rev-vdW-DF2 run on one Ta atom adsorbed on a monolayer of h-BN (remark: the same calculation in r2SCAN+rVV10 missed its lab check on barriers; a closer site of lower spin may have been missed; functionals disagree on its spin) finished: activation energy for adatom hopping along the easiest direction = 0.086 eV
DFT (PBEsol) run on single Pd atom adsorbed on Re(0001) (remark: the same calculation in r2SCAN+rVV10 missed its lab check on barriers) finished: activation energy for adatom hopping along the easiest direction = 0.381 eV